With PBEsol, we obtain for the band of the antisymmetric deformation of CH3 bonded to C (6 modes per cell) at the reacting site after the step O-H* + Hf(OEt)4 → O-Hf(OEt)3* + EtOH on (101)-oriented alpha-cristobalite SiO₂ with 4.9 Q3 Si-OH surface sites per nm² (1.6 nm² cell) (remark: not checked against measurements; the product may have lower forms) an infrared intensity (per cell, field normal to the surface) of 3.7 km/mol.